Bi2WO6 (space group Aea2), at 8 GPa by HSE06 => calculated Eg^dir 2.774 eV
3C-carborundum by r²SCAN => calculated Eg^dir 5.048 eV; vs lab value: smallest direct gap 6.0 eV (3C, 298 K)
ullmannite-type IrSbS by evGW0@r2SCAN => calculated Eg^dir 2.026 eV
monoclinic Nb2TiSrO8 (space group C2/m), fixed SrGeNb2O8 cell by LDA => calculated Eg^dir 2.959 eV